wurtzite GaN (P6₃mc), copper at the gallium position, -1 charge state with 1 unpaired e⁻ by DFT (PBEsol) (remark: sensitive to a small gap between the defect's levels) -> radial force constant of the shortest Cu–N pair 4.7 eV/Å², Cu–N stretching force constant for the 2nd nearest N atom 3.9 eV/Å², radial force constant per pair for the 3rd to 4th shortest Cu–N distances 3.3 eV/Å²